DFT results

[DD-RSH-CAM] ordered Mg₀.₅Zn₀.₅Se (space group P4̄m2, No. 115), yttrium-for-zinc substitution, an ordered alloy: d_min(Y–Se), q = +1 = 2.69 Å, Δr(Y) from the lattice site, q = +1 = 0.01 Å, d_min(Y–Se), q = -1 = 2.71 Å, Δr(Y) from the lattice site, q = -1 = 0.28 Å